the gas-phase dissociative ionization e⁻ + Me2SO → CH3S(O)CH2⁺ (rearranged) + H + 2 e⁻, parent molecule: dimethyl sulfoxide | r²SCAN-D4//ωB97X-D3(BJ) (remark: not checked against measurements) | thermochemical onset at 0 K 11.53 eV